Simulation summary

[GFN1-xTB (tight binding)] InGa2Al2P5 (Imm2): volume = 22.6 Å³/atom
[AM05] Ta-Cr-Fe compound Ta2Cr3Fe (R-3m): net moment = 0.33 μB/atom
[PBEsol+DMFT] Mn2Co3Ni5 (P4/mmm): largest lasting moment of a d shell in the paramagnet = 2.302 μB, largest instantaneous moment of a d shell = 2.874 μB
[PET-OMat-S (machine-learned potential)] strontium titanium niobium oxide (Sr2TiNbO6) (Fm-3m): volume = 13.0 Å³/atom
[DFT (PBEsol)] calcium cobalt silicide (CaCo2Si2) (I4/mmm): elastic constant C33 = 188.7 GPa, elastic constant C44 = 92.38 GPa, Poisson's ratio (Hill average) = 0.217, longitudinal speed of sound in a polycrystal = 6.994 km/s, transverse speed of sound in a polycrystal = 4.204 km/s, elastic Debye temperature = 567.7 K
[DFT-LDA] MgCN2 (R-3m), -1.5% biaxial strain in the (11-20) plane, other dimensions held (remark: doubtful): mean electron mass = 0.93 m_e
[r²SCAN+rVV10] BaLi4P2 (R-3m): theoretical smallest direct gap = 1.699 eV
[hybrid DFT (HSE06)] orthorhombic perovskite YScO3, -3% [001] uniaxial strain: onset of strong absorption (10 per μm) = 6.661 eV, reflectance at 589 nm = 11.25 %, refractive index at 589 nm = 2.010, extinction coefficient at 589 nm = 0.000, refractive index at 193 nm = 2.671, extinction coefficient at 193 nm = 0.013
[hybrid DFT (HSE06)] calcium hafnium lead oxide (CaHfPb2O6) (F-43m): theoretical smallest direct gap = 4.282 eV, median energy of the optical transitions = 8.314 eV
[DFT-LDA] Sn3Mg2Se2Te3 (Immm), (001) biaxial strain, ε = -0.75%: theoretical smallest direct gap = 0.485 eV
[DFT (PBEsol)] Zr-Pt-Mg compound ZrPt2Mg (P4_2/mmc): volume = 17.1 Å³/atom
[BEEF-vdW] Sr4PdCu3 (Pmm2): energy of formation = -0.28 eV/atom
[PBEsol+D3(BJ)] tetragonal SiS2, +3.6% shear deformation between [110] and [001]: energy relative to the unstrained cell = 3.579 meV/atom, shear stress = 1.570 GPa
[DFT (PBEsol)] terbium platinum carbide (TbPtC2) (Amm2), +1% [100] uniaxial strain: density of states within about 0.2 eV of the Fermi level = 1.920 states/eV per atom, mean Fermi velocity = 0.678 10⁵ m/s, spin polarisation near the Fermi level = -89.88 %, largest spin moment on one atom = 5.740 μB, energy relative to the unstrained cell = 0.719 meV/atom, uniaxial stress, positive in tension = 1.480 GPa
[r²SCAN+D3(BJ)] Zr2PtS4Se2 (Cm): volume = 22.1 Å³/atom
[hybrid DFT (HSE06)] RbScGaF7 (Amm2): theoretical band gap = 7.18 eV
[DD-RSH-CAM] CsNaI2O6 (Pm): theoretical band gap = 6.05 eV
[WC] samarium nickel boride (SmNi3B2) (P6/mmm): density of states within about 0.2 eV of the Fermi level = 1.482 states/eV per atom, spin polarisation near the Fermi level = 64.90 %, largest spin moment on one atom = 5.483 μB
[HSE06+D3] SiH2ClI (Pna21): theoretical smallest direct gap = 5.350 eV
[MACE-MPA-0 (machine-learned potential)] niobium chromium boride (Nb2CrB6) (P6/mmm): bulk modulus = 269 GPa
[DFT (PBEsol)] Hf-Zr-Ti-In compound HfZr3Ti3In (P3m1): theoretical band gap = 0.00 eV
[HSEsol] chalcopyrite AgGaS2 (I-42d), +1% [100] uniaxial strain: theoretical band gap = 2.13 eV; vs experiment: unstrained AgGaS2 (I-42d): band gap = 2.75 eV (298 K)
[hybrid DFT (HSE06)] BaSiN2O8 (C2/m): energy of formation = -1.04 eV/atom
[rVV10] C26H12S8 (P-1), at 1 GPa (remark: doubtful): mean electron mass = 2.18 m_e
[PBEsol+DMFT] V (P6_3/mmc): largest lasting moment of a d shell in the paramagnet = 0.317 μB, largest instantaneous moment of a d shell = 1.929 μB, mass enhancement of the quasiparticles = 1.345
[r²SCAN-L] chromium platinum phosphide (CrPt5P) (P4/mmm), in the ferromagnetic phase (remark: doubtful: it includes the strain energy of another functional's geometry): energy of formation = -0.31 eV/atom
[DFT (PBEsol)] InGaSTe (Ima2): lowest optical phonon at the zone centre (negative if imaginary) = -54.40 cm⁻¹
[MACE-MPA-0 (machine-learned potential)] ZrGeSi2O8 (Pm) (remark: without LO-TO splitting): top optical phonon = 856 cm-1
[hybrid DFT (HSE06)] magnesium platinum oxide (MgPtO3) (P6_322): theoretical smallest direct gap = 3.908 eV
[HSE06+BSE] SO2 (P2_1), at 0.5 GPa: binding energy of the lowest direct exciton = 3.675 eV, energy of the lowest bright exciton = 1.243 eV
[TASK] C16H11BrO (P1): theoretical band gap = 2.67 eV
[DFT (r2SCAN)] scandium carbide (Sc4C3) (I-43d), (110) biaxial strain, ε = -2.4%: energy relative to the unstrained cell = 12.24 meV/atom, mean in-plane stress, positive in tension = -6.192 GPa